Relaxed structures from a DFT study of an adatom of Fe on free-standing monolayer 2H-MoSe2

They can include metastable forms and reference structures, such as a clean host or a free molecule. Learned potentials proposed many of the starting structures, and made any amorphous part.

A slab (FeMo36Se72, charge -2, net moment 2 μB), relaxed in r2SCAN+rVV10:
109
Lattice="19.822 0 0 -9.911 17.1663 0 0 0 19" pbc="T T F"
Se 0.001 1.907 7.112
Se 3.3 1.907 7.112
Se 6.607 1.905 7.101
Se 9.915 1.907 7.111
Se 13.213 1.908 7.111
Se -1.655 4.76 7.124
Se 1.651 4.765 7.112
Se 4.955 4.767 7.104
Se 8.26 4.767 7.103
Se 11.564 4.764 7.111
Se 14.87 4.759 7.124
Se -3.304 7.625 7.108
Se -0.002 7.629 7.109
Se 3.303 7.629 7.101
Se 6.607 7.63 7.103
Se 9.912 7.629 7.101
Se 13.216 7.629 7.109
Se -4.955 10.49 7.108
Se -1.652 10.49 7.108
Se 1.651 10.491 7.109
Se 4.958 10.493 7.111
Se 8.257 10.493 7.112
Se 11.564 10.491 7.109
Se 6.607 13.349 7.112
Se -6.61 13.353 7.108
Se -3.304 13.351 7.108
Se 0.003 13.352 7.107
Se 3.309 13.358 7.123
Se 9.905 13.358 7.124
Se -8.268 16.213 7.124
Se -4.956 16.21 7.109
Se -1.651 16.21 7.109
Se 1.661 16.213 7.123
Se 16.518 1.894 7.155
Se 4.967 16.218 7.155
Se 8.248 16.218 7.155
Mo 0.01 0.03 8.785
Mo 3.309 0 8.765
Mo 6.607 0.006 8.759
Mo 9.907 0 8.764
Mo 13.205 0.03 8.783
Mo 16.518 -0.001 8.818
Mo -1.62 2.853 8.785
Mo 1.647 2.858 8.769
Mo 4.962 2.858 8.758
Mo 8.253 2.858 8.758
Mo 11.567 2.858 8.769
Mo 14.835 2.854 8.784
Mo -3.304 5.733 8.774
Mo 0.003 5.725 8.765
Mo 3.305 5.728 8.758
Mo 6.608 5.721 8.755
Mo 9.909 5.728 8.758
Mo 13.212 5.725 8.765
Mo -4.949 8.582 8.763
Mo -1.659 8.582 8.763
Mo 1.658 8.579 8.759
Mo 4.951 8.578 8.758
Mo 8.264 8.577 8.758
Mo 11.557 8.579 8.759
Mo -6.605 11.45 8.763
Mo -3.303 11.443 8.761
Mo -0.003 11.45 8.762
Mo 3.302 11.44 8.765
Mo 6.607 11.449 8.769
Mo 9.913 11.439 8.765
Mo -8.25 14.299 8.774
Mo -4.959 14.299 8.763
Mo -1.648 14.299 8.762
Mo 1.642 14.299 8.774
Mo 4.977 14.281 8.784
Mo 8.238 14.28 8.784
Se 3.311 1.91 10.416
Se 6.608 1.907 10.416
Se 9.904 1.91 10.416
Se -1.646 4.781 10.425
Se 1.658 4.772 10.416
Se 4.958 4.769 10.41
Se 8.257 4.769 10.41
Se 11.556 4.772 10.416
Se 14.86 4.78 10.425
Se -3.304 7.636 10.424
Se 0.002 7.634 10.415
Se 3.304 7.628 10.416
Se 6.607 7.627 10.41
Se 9.91 7.628 10.416
Se 13.213 7.633 10.414
Se -4.954 10.49 10.416
Se -1.653 10.49 10.416
Se 1.649 10.486 10.414
Se 4.955 10.482 10.416
Se 8.26 10.482 10.416
Se 11.566 10.486 10.415
Se -6.601 13.347 10.425
Se -3.304 13.349 10.416
Se -0.006 13.347 10.424
Se 3.296 13.339 10.425
Se 9.919 13.339 10.425
Se -8.245 16.211 10.425
Se -4.95 16.211 10.415
Se -1.656 16.211 10.414
Se 1.638 16.211 10.424
Se 0.02 1.918 10.454
Se 13.195 1.917 10.454
Se 16.518 1.953 10.474
Se 6.607 13.329 10.454
Se 4.914 16.189 10.473
Se 8.299 16.189 10.474
Fe 16.518 -0.001 11.899

A slab (FeMo36Se72, charge -2, net moment 2 μB), relaxed in rev-vdW-DF2:
109
Lattice="19.8217 0 0 -9.9108 17.1661 0 0 0 19" pbc="T T F"
Se -0.017 1.897 7.313
Se 3.288 1.904 7.292
Se 6.604 1.905 7.279
Se 9.92 1.908 7.292
Se 13.217 1.906 7.305
Se -1.661 4.752 7.305
Se 1.642 4.756 7.292
Se 4.951 4.765 7.279
Se 8.258 4.767 7.277
Se 11.565 4.762 7.289
Se 14.873 4.754 7.304
Se -3.303 7.624 7.284
Se -0.004 7.631 7.281
Se 3.301 7.627 7.279
Se 6.606 7.628 7.277
Se 9.911 7.629 7.279
Se 13.218 7.63 7.281
Se -4.952 10.492 7.278
Se -1.652 10.492 7.278
Se 1.651 10.493 7.282
Se 4.961 10.497 7.292
Se 8.255 10.495 7.289
Se 11.565 10.493 7.281
Se -3.302 13.349 7.278
Se -6.612 13.353 7.284
Se 0.008 13.355 7.287
Se 3.315 13.365 7.302
Se 6.607 13.353 7.305
Se 9.903 13.363 7.304
Se -8.277 16.212 7.305
Se -4.956 16.208 7.281
Se -1.649 16.21 7.282
Se 1.669 16.215 7.302
Se 16.508 1.875 7.357
Se 5.002 16.239 7.388
Se 8.226 16.22 7.358
Mo 6.606 5.721 8.95
Mo -0.001 0.003 8.992
Mo 13.198 0.031 8.991
Mo -1.65 2.858 8.993
Mo 1.644 2.856 8.972
Mo 4.954 2.86 8.953
Mo 8.254 2.863 8.953
Mo 11.564 2.865 8.972
Mo 14.839 2.856 8.994
Mo -3.303 5.73 8.971
Mo 0 5.732 8.959
Mo 3.303 5.72 8.953
Mo 9.906 5.722 8.952
Mo 13.211 5.732 8.958
Mo -4.951 8.589 8.954
Mo -1.655 8.589 8.954
Mo 1.65 8.584 8.952
Mo 4.955 8.576 8.953
Mo 8.257 8.577 8.952
Mo 11.565 8.584 8.95
Mo -6.599 11.444 8.954
Mo -3.302 11.445 8.952
Mo -0.005 11.444 8.954
Mo 3.297 11.44 8.959
Mo 6.612 11.442 8.972
Mo 9.918 11.435 8.958
Mo -8.252 14.301 8.971
Mo -4.951 14.298 8.954
Mo -1.654 14.3 8.954
Mo 1.652 14.305 8.971
Mo 4.975 14.274 8.991
Mo 8.241 14.282 8.994
Mo -6.598 17.16 8.959
Mo -3.303 17.163 8.952
Mo -0.006 17.162 8.959
Mo 16.556 0.022 9.069
Se 3.304 1.904 10.631
Se 6.605 1.906 10.626
Se 9.903 1.908 10.631
Se -1.644 4.789 10.643
Se 1.65 4.77 10.631
Se 4.955 4.768 10.625
Se 8.254 4.769 10.626
Se 11.557 4.777 10.632
Se 14.854 4.792 10.643
Se -3.304 7.64 10.635
Se -0.001 7.639 10.628
Se 3.302 7.627 10.626
Se 6.606 7.624 10.626
Se 9.911 7.629 10.625
Se 13.215 7.638 10.626
Se -4.95 10.493 10.629
Se -1.655 10.493 10.63
Se 1.646 10.486 10.627
Se 4.953 10.482 10.631
Se 8.264 10.48 10.632
Se 11.571 10.486 10.626
Se -6.598 13.345 10.635
Se -3.302 13.347 10.63
Se -0.005 13.348 10.633
Se 3.293 13.332 10.645
Se 9.925 13.328 10.643
Se -8.237 16.208 10.643
Se -4.947 16.206 10.628
Se -1.658 16.208 10.627
Se 1.631 16.212 10.645
Se 0 1.907 10.678
Se 13.198 1.913 10.684
Se 6.605 13.333 10.684
Se 16.505 2.043 10.821
Se 8.369 16.132 10.82
Se 4.864 16.159 10.791
Fe 16.547 0.017 11.723
